IrGeP [Pmn2_1], neutral germanium-on-phosphorus antisite defect, relative to the pure elements, supercell of 24 atoms by DFT (LDA) (remark: doubtful: it includes the strain energy of another functional's geometry) → formation energy E_f 0.99 eV
Pt2PdGe [Fmmm], neutral missing palladium atom, relative to the pure elements, supercell of 32 atoms by DFT-PBEsol → formation energy E_f 1.16 eV
YSc2CuAl3Ge2 [Amm2], (010) surface, 5.9 Å film by DFT-PBEsol → density of states N(E) averaged over approximately EF ± 0.2 eV 0.304 states/eV per atom
MgZnS2 [Pmn21], (100) surface, 11.7 Å film by HSE03 → calculated minimum direct energy gap 3.826 eV